Compound; Method; Remark; Result
hexagonal ZnO (101̄0) covered by orthorhombic MgTi₂O₅ (110); r2SCAN+rVV10; -; "work of separation 1.81 J/m²; shortest distance across 2.02 Å; interface dipole -0.0686 eV"
B1 LiF (100) covered by B2 TmTl (100); r2SCAN+rVV10; this method failed a lab check: work of separation; work of separation 0.351 J/m²
cubic BAs (111)B covered by hexagonal Hf (0001), coincidence cell 2; r2SCAN+rVV10; this method failed a lab check: work of separation; work of separation 3.96 J/m²
rhombohedral SbI₃ (101̄1) covered by orthorhombic ZnSiN₂ (010); r2SCAN+rVV10; -; "work of separation 0.462 J/m²; shortest distance across 2.17 Å; interface dipole 0.550 eV"
polar orthorhombic ZrO₂ (110) covered by ReO3-type ScF₃ (110); r2SCAN+rVV10; -; "work of separation 1.47 J/m²; shortest distance across 1.85 Å; interface dipole 3.38 eV"
orthorhombic SrZnO₂ (101) covered by cubic KBr (100); r2SCAN+rVV10; -; "work of separation 0.449 J/m²; shortest distance across 2.69 Å; interface dipole 0.123 eV"
tetragonal SnF₄ (001) covered by fcc Cu (100), coincidence cell 2; r2SCAN+rVV10; this method failed a lab check: work of separation; work of separation 0.588 J/m²
cubic CaO (100) covered by hexagonal CdS (101̄0); r2SCAN+rVV10; -; "work of separation 0.651 J/m²; shortest distance across 2.26 Å; interface dipole 1.93 eV"
Os (0001)–N-terminated ε-Fe2N-structured Ta₂N (0001) interface; r2SCAN+rVV10; -; "work of separation 2.95 J/m²; work of adhesion (at most twice the metal's surface energy) 2.95 J/m²; contact angle 101 degrees; spacing 1.35 Å"
Pnma CaTiO3(010) on Cmm2 V2MoO8(010); r2SCAN+rVV10; -; "work of separation 2.22 J/m²; shortest distance across 1.93 Å; interface dipole -4.55 eV"
tetragonal Sr₂TiO₄ (001) covered by orthorhombic CaTiO₃ (010); r2SCAN+rVV10; -; "work of separation 2.87 J/m²; shortest distance across 1.97 Å; interface dipole 2.81 eV"
trigonal MgCl₂ (0001) covered by cubic MgAg (110); r2SCAN+rVV10; this method failed a lab check: work of separation; work of separation 0.187 J/m²